Formula & System & Theory & Result \\
\hline
gaseous LaMe2(OH)⁺ & doublet, cation of: hydroxodimethyllanthanum & ωB97X-D3(BJ) & minimum center–ligand bond length r(La–C) 2.410 Å; longest La–C distance from the central atom to a ligand 2.838 Å; distance between the lanthanum and oxygen atoms 2.087 Å; C–La–C interatomic angle 90 °; minimum bond angle θ(C–La–O) 95 °; maximum C–La–O valence angle 104 ° \\
gaseous LaCp2I & - & PBE0-D3(BJ) & r_min(La–C), centre to ligand 2.770 Å; d_max(La-C), center to ligand 2.787 Å; La-L bond length (L bound through I) 3.041 Å; partial charge on the central La from IAO population analysis 1.09 e; net atomic charge of the central lanthanum atom by Bader partitioning 1.89 e \\
gaseous LaCp3(NMe3) & - & PBE0-D3(BJ) & r_min(La–C), centre to ligand 2.817 Å; d_max(La-C), center to ligand 2.878 Å; La-L bond length (L bound through N) 2.830 Å; partial charge on the central La from IAO population analysis 1.09 e; net atomic charge of the central lanthanum atom by Bader partitioning 1.89 e \\
gaseous La(iPrCp)⁺ & doublet, rearranged, cation of: (isopropylcyclopentadienyl)lanthanum & ωB97X-D3(BJ) & shortest lanthanum–carbon distance 2.584 Å \\
gaseous LaCp3(NHMe2) & - & PBE0-D3(BJ) & r_min(La–C), centre to ligand 2.813 Å; d_max(La-C), center to ligand 2.884 Å; La-L bond length (L bound through N) 2.749 Å; partial charge on the central La from IAO population analysis 1.08 e; net atomic charge of the central lanthanum atom by Bader partitioning 1.89 e \\